Relaxed structures from a DFT study of CCCHO adsorbed on Rh(100)

They can include metastable forms and reference structures, such as a clean host or a free molecule. Learned potentials proposed many of the starting structures, and made any amorphous part.

A slab (C3HORh80), relaxed in rev-vdW-DF2 with the first 48 atoms held:
85
Lattice="10.7803 0 0 0 10.7803 0 0 0 25" pbc="T T F"
Rh 0 0 6
Rh 2.695 0 6
Rh 5.39 0 6
Rh 8.085 0 6
Rh 0 2.695 6
Rh 2.695 2.695 6
Rh 5.39 2.695 6
Rh 8.085 2.695 6
Rh 0 5.39 6
Rh 2.695 5.39 6
Rh 5.39 5.39 6
Rh 8.085 5.39 6
Rh 0 8.085 6
Rh 2.695 8.085 6
Rh 5.39 8.085 6
Rh 8.085 8.085 6
Rh 1.347 1.347 7.906
Rh 4.043 1.347 7.906
Rh 6.738 1.347 7.906
Rh 9.433 1.347 7.906
Rh 1.347 4.043 7.906
Rh 4.043 4.043 7.906
Rh 6.738 4.043 7.906
Rh 9.433 4.043 7.906
Rh 1.347 6.738 7.906
Rh 4.043 6.738 7.906
Rh 6.738 6.738 7.906
Rh 9.433 6.738 7.906
Rh 1.347 9.433 7.906
Rh 4.043 9.433 7.906
Rh 6.738 9.433 7.906
Rh 9.433 9.433 7.906
Rh 0 0 9.811
Rh 2.695 0 9.811
Rh 5.39 0 9.811
Rh 8.085 0 9.811
Rh 0 2.695 9.811
Rh 2.695 2.695 9.811
Rh 5.39 2.695 9.811
Rh 8.085 2.695 9.811
Rh 0 5.39 9.811
Rh 2.695 5.39 9.811
Rh 5.39 5.39 9.811
Rh 8.085 5.39 9.811
Rh 0 8.085 9.811
Rh 2.695 8.085 9.811
Rh 5.39 8.085 9.811
Rh 8.085 8.085 9.811
Rh 4.039 1.349 11.704
Rh 6.732 1.345 11.739
Rh 9.421 1.343 11.749
Rh 1.325 1.351 11.73
Rh 1.341 4.044 11.72
Rh 6.748 4.042 11.727
Rh 4.07 4.061 11.705
Rh 1.345 6.737 11.722
Rh 4.048 6.744 11.731
Rh 6.736 6.737 11.728
Rh 9.43 6.732 11.723
Rh 1.343 9.434 11.725
Rh 4.042 9.431 11.728
Rh 6.733 9.433 11.727
Rh 9.451 4.012 11.769
Rh 9.441 9.448 11.751
Rh 2.698 5.407 13.537
Rh 2.69 8.064 13.544
Rh 10.775 8.062 13.55
Rh 0.013 2.712 13.64
Rh 5.383 2.694 13.649
Rh 8.068 2.7 13.563
Rh 2.691 2.813 13.571
Rh 0.001 5.398 13.556
Rh 5.398 5.393 13.554
Rh 8.082 5.391 13.555
Rh 5.394 8.085 13.556
Rh 8.078 8.08 13.553
Rh 2.652 10.695 13.646
Rh 10.746 10.716 13.626
Rh 8.052 10.766 13.555
Rh 5.369 10.777 13.661
C 4.186 1.352 14.608
C 2.883 1.492 15.061
O 0.488 1.214 15.245
C 1.738 0.762 15.5
H 1.798 0.033 16.318

A slab (C3HORh80), relaxed in rev-vdW-DF2 with the first 48 atoms held:
85
Lattice="10.7803 0 0 0 10.7803 0 0 0 25" pbc="T T F"
Rh 0 0 6
Rh 2.695 0 6
Rh 5.39 0 6
Rh 8.085 0 6
Rh 0 2.695 6
Rh 2.695 2.695 6
Rh 5.39 2.695 6
Rh 8.085 2.695 6
Rh 0 5.39 6
Rh 2.695 5.39 6
Rh 5.39 5.39 6
Rh 8.085 5.39 6
Rh 0 8.085 6
Rh 2.695 8.085 6
Rh 5.39 8.085 6
Rh 8.085 8.085 6
Rh 1.347 1.347 7.906
Rh 4.043 1.347 7.906
Rh 6.738 1.347 7.906
Rh 9.433 1.347 7.906
Rh 1.347 4.043 7.906
Rh 4.043 4.043 7.906
Rh 6.738 4.043 7.906
Rh 9.433 4.043 7.906
Rh 1.347 6.738 7.906
Rh 4.043 6.738 7.906
Rh 6.738 6.738 7.906
Rh 9.433 6.738 7.906
Rh 1.347 9.433 7.906
Rh 4.043 9.433 7.906
Rh 6.738 9.433 7.906
Rh 9.433 9.433 7.906
Rh 0 0 9.811
Rh 2.695 0 9.811
Rh 5.39 0 9.811
Rh 8.085 0 9.811
Rh 0 2.695 9.811
Rh 2.695 2.695 9.811
Rh 5.39 2.695 9.811
Rh 8.085 2.695 9.811
Rh 0 5.39 9.811
Rh 2.695 5.39 9.811
Rh 5.39 5.39 9.811
Rh 8.085 5.39 9.811
Rh 0 8.085 9.811
Rh 2.695 8.085 9.811
Rh 5.39 8.085 9.811
Rh 8.085 8.085 9.811
Rh 4.045 1.342 11.739
Rh 6.737 1.342 11.728
Rh 9.433 1.346 11.728
Rh 1.348 1.357 11.727
Rh 4.047 4.031 11.75
Rh 9.438 4.04 11.723
Rh 1.346 6.731 11.72
Rh 4.039 6.715 11.73
Rh 6.736 6.733 11.725
Rh 9.434 6.735 11.723
Rh 4.041 9.43 11.705
Rh 6.739 9.432 11.729
Rh 9.426 9.438 11.731
Rh 1.329 9.46 11.705
Rh 1.378 4.061 11.768
Rh 6.723 4.051 11.751
Rh 8.108 5.385 13.55
Rh 8.106 8.081 13.544
Rh 10.763 8.087 13.537
Rh 8.085 0.004 13.556
Rh 10.777 0.008 13.554
Rh -0.001 2.693 13.555
Rh 2.69 2.678 13.563
Rh 5.404 2.662 13.556
Rh 8.091 2.688 13.553
Rh 2.677 5.403 13.64
Rh 5.454 5.357 13.626
Rh 10.773 5.391 13.556
Rh 5.474 8.041 13.648
Rh 2.577 8.082 13.57
Rh 2.695 10.774 13.65
Rh 5.393 10.758 13.662
C 4.036 9.577 14.61
C 3.897 8.274 15.062
O 4.171 5.879 15.246
C 4.624 7.129 15.503
H 5.348 7.189 16.325

A slab (C3HORh80), relaxed in rev-vdW-DF2 with the first 48 atoms held:
85
Lattice="10.7803 0 0 0 10.7803 0 0 0 25" pbc="T T F"
Rh 0 0 6
Rh 2.695 0 6
Rh 5.39 0 6
Rh 8.085 0 6
Rh 0 2.695 6
Rh 2.695 2.695 6
Rh 5.39 2.695 6
Rh 8.085 2.695 6
Rh 0 5.39 6
Rh 2.695 5.39 6
Rh 5.39 5.39 6
Rh 8.085 5.39 6
Rh 0 8.085 6
Rh 2.695 8.085 6
Rh 5.39 8.085 6
Rh 8.085 8.085 6
Rh 1.347 1.347 7.906
Rh 4.043 1.347 7.906
Rh 6.738 1.347 7.906
Rh 9.433 1.347 7.906
Rh 1.347 4.043 7.906
Rh 4.043 4.043 7.906
Rh 6.738 4.043 7.906
Rh 9.433 4.043 7.906
Rh 1.347 6.738 7.906
Rh 4.043 6.738 7.906
Rh 6.738 6.738 7.906
Rh 9.433 6.738 7.906
Rh 1.347 9.433 7.906
Rh 4.043 9.433 7.906
Rh 6.738 9.433 7.906
Rh 9.433 9.433 7.906
Rh 0 0 9.811
Rh 2.695 0 9.811
Rh 5.39 0 9.811
Rh 8.085 0 9.811
Rh 0 2.695 9.811
Rh 2.695 2.695 9.811
Rh 5.39 2.695 9.811
Rh 8.085 2.695 9.811
Rh 0 5.39 9.811
Rh 2.695 5.39 9.811
Rh 5.39 5.39 9.811
Rh 8.085 5.39 9.811
Rh 0 8.085 9.811
Rh 2.695 8.085 9.811
Rh 5.39 8.085 9.811
Rh 8.085 8.085 9.811
Rh 1.354 1.346 11.72
Rh 6.728 1.348 11.728
Rh 9.405 1.329 11.705
Rh 1.371 4.039 11.73
Rh 4.055 4.047 11.75
Rh 6.743 4.045 11.739
Rh 9.436 4.041 11.704
Rh 1.352 6.736 11.725
Rh 6.743 6.737 11.727
Rh 9.434 6.739 11.729
Rh 1.35 9.434 11.722
Rh 4.046 9.439 11.723
Rh 6.74 9.433 11.728
Rh 9.427 9.426 11.731
Rh 4.025 1.379 11.769
Rh 4.035 6.723 11.751
Rh 0.005 8.107 13.544
Rh 2.701 8.109 13.55
Rh 10.778 10.763 13.537
Rh 5.393 -0.001 13.555
Rh 0.005 2.577 13.572
Rh 2.683 2.677 13.639
Rh 5.408 2.69 13.563
Rh 8.092 2.696 13.649
Rh 5.423 5.405 13.555
Rh 0.044 5.475 13.647
Rh 2.73 5.456 13.625
Rh 5.398 8.091 13.553
Rh 8.082 8.086 13.556
Rh 2.695 10.773 13.556
Rh 8.077 10.778 13.554
Rh 8.107 5.393 13.66
C 9.292 4.037 14.608
C 10.594 3.898 15.062
O 2.21 4.173 15.243
C 0.96 4.625 15.5
H 0.902 5.353 16.32

A slab (C3HORh80), relaxed in rev-vdW-DF2 with the first 48 atoms held:
85
Lattice="10.7803 0 0 0 10.7803 0 0 0 25" pbc="T T F"
Rh 0 0 6
Rh 2.695 0 6
Rh 5.39 0 6
Rh 8.085 0 6
Rh 0 2.695 6
Rh 2.695 2.695 6
Rh 5.39 2.695 6
Rh 8.085 2.695 6
Rh 0 5.39 6
Rh 2.695 5.39 6
Rh 5.39 5.39 6
Rh 8.085 5.39 6
Rh 0 8.085 6
Rh 2.695 8.085 6
Rh 5.39 8.085 6
Rh 8.085 8.085 6
Rh 1.347 1.347 7.906
Rh 4.043 1.347 7.906
Rh 6.738 1.347 7.906
Rh 9.433 1.347 7.906
Rh 1.347 4.043 7.906
Rh 4.043 4.043 7.906
Rh 6.738 4.043 7.906
Rh 9.433 4.043 7.906
Rh 1.347 6.738 7.906
Rh 4.043 6.738 7.906
Rh 6.738 6.738 7.906
Rh 9.433 6.738 7.906
Rh 1.347 9.433 7.906
Rh 4.043 9.433 7.906
Rh 6.738 9.433 7.906
Rh 9.433 9.433 7.906
Rh 0 0 9.811
Rh 2.695 0 9.811
Rh 5.39 0 9.811
Rh 8.085 0 9.811
Rh 0 2.695 9.811
Rh 2.695 2.695 9.811
Rh 5.39 2.695 9.811
Rh 8.085 2.695 9.811
Rh 0 5.39 9.811
Rh 2.695 5.39 9.811
Rh 5.39 5.39 9.811
Rh 8.085 5.39 9.811
Rh 0 8.085 9.811
Rh 2.695 8.085 9.811
Rh 5.39 8.085 9.811
Rh 8.085 8.085 9.811
Rh 4.041 1.344 11.704
Rh 6.739 1.347 11.728
Rh 1.329 1.375 11.705
Rh 9.426 1.353 11.731
Rh 4.045 4.037 11.739
Rh 6.737 4.037 11.727
Rh 9.433 4.041 11.728
Rh 1.348 4.053 11.727
Rh 4.047 6.726 11.75
Rh 9.439 6.735 11.723
Rh 1.346 9.426 11.72
Rh 4.039 9.41 11.73
Rh 6.736 9.428 11.725
Rh 9.434 9.43 11.722
Rh 6.723 6.746 11.751
Rh 1.379 6.756 11.769
Rh 10.763 0.002 13.537
Rh 8.108 8.079 13.55
Rh 8.106 10.776 13.544
Rh 2.696 2.689 13.65
Rh 8.085 2.699 13.556
Rh 10.778 2.703 13.554
Rh -0.001 5.387 13.555
Rh 2.69 5.373 13.563
Rh 5.404 5.357 13.555
Rh 8.091 5.383 13.553
Rh 2.678 8.098 13.64
Rh 5.454 8.051 13.626
Rh 10.773 8.086 13.556
Rh 5.475 10.737 13.647
Rh 2.577 10.777 13.57
Rh 5.393 2.674 13.661
C 4.037 1.492 14.61
C 3.897 0.189 15.062
O 4.176 8.573 15.246
C 4.627 9.824 15.5
H 5.356 9.886 16.319

A slab (C3HORh80), relaxed in rev-vdW-DF2 with the first 48 atoms held:
85
Lattice="10.7803 0 0 0 10.7803 0 0 0 25" pbc="T T F"
Rh 0 0 6
Rh 2.695 0 6
Rh 5.39 0 6
Rh 8.085 0 6
Rh 0 2.695 6
Rh 2.695 2.695 6
Rh 5.39 2.695 6
Rh 8.085 2.695 6
Rh 0 5.39 6
Rh 2.695 5.39 6
Rh 5.39 5.39 6
Rh 8.085 5.39 6
Rh 0 8.085 6
Rh 2.695 8.085 6
Rh 5.39 8.085 6
Rh 8.085 8.085 6
Rh 1.347 1.347 7.906
Rh 4.043 1.347 7.906
Rh 6.738 1.347 7.906
Rh 9.433 1.347 7.906
Rh 1.347 4.043 7.906
Rh 4.043 4.043 7.906
Rh 6.738 4.043 7.906
Rh 9.433 4.043 7.906
Rh 1.347 6.738 7.906
Rh 4.043 6.738 7.906
Rh 6.738 6.738 7.906
Rh 9.433 6.738 7.906
Rh 1.347 9.433 7.906
Rh 4.043 9.433 7.906
Rh 6.738 9.433 7.906
Rh 9.433 9.433 7.906
Rh 0 0 9.811
Rh 2.695 0 9.811
Rh 5.39 0 9.811
Rh 8.085 0 9.811
Rh 0 2.695 9.811
Rh 2.695 2.695 9.811
Rh 5.39 2.695 9.811
Rh 8.085 2.695 9.811
Rh 0 5.39 9.811
Rh 2.695 5.39 9.811
Rh 5.39 5.39 9.811
Rh 8.085 5.39 9.811
Rh 0 8.085 9.811
Rh 2.695 8.085 9.811
Rh 5.39 8.085 9.811
Rh 8.085 8.085 9.811
Rh 1.352 1.343 11.72
Rh 4.041 1.349 11.732
Rh 6.739 1.349 11.732
Rh 9.441 1.344 11.732
Rh 1.348 4.043 11.732
Rh 4.035 4.043 11.737
Rh 6.72 4.043 11.728
Rh 9.426 4.043 11.713
Rh 1.352 6.742 11.72
Rh 4.041 6.736 11.732
Rh 6.739 6.736 11.733
Rh 9.441 6.742 11.732
Rh 1.346 9.433 11.73
Rh 4.043 9.433 11.726
Rh 6.74 9.433 11.736
Rh 9.431 9.433 11.744
Rh 2.692 0 13.553
Rh 5.387 -0.001 13.555
Rh 8.08 0.005 13.553
Rh 0.011 2.685 13.642
Rh 2.69 2.685 13.553
Rh 5.369 2.689 13.552
Rh 8.038 2.679 13.646
Rh 0.011 5.401 13.642
Rh 2.69 5.4 13.553
Rh 5.369 5.396 13.553
Rh 8.038 5.405 13.647
Rh 0.008 8.086 13.554
Rh 2.692 8.085 13.553
Rh 5.387 8.086 13.555
Rh 8.08 8.08 13.553
Rh 0.008 10.779 13.554
C 9.665 4.044 14.582
C 8.415 4.042 15.166
H 6.681 4.048 16.498
C 7.797 4.036 16.507
O 8.451 4.021 17.531
